Calculated properties

With r2SCAN, we obtain for aluminum orthoniobate (AlNbO₄) (space group No. 13) (-2% equibiaxial strain in (100)) a longest O–X distance (X = first-shell neighbor) of 2.159 Å and a (100) out-of-plane strain of 1.798 %.